First-principles data

MgGaAs (001) surface (space group C2, #5), 15.0 Å slab
functional: PBEsol
N(E) within ~0.2 eV of E_F: 0.053 states/eV per atom

MgSc2Pd3 (space group P4/mmm, #123)
functional: HSE06
N(E) within ~0.2 eV of E_F: 0.399 states/eV per atom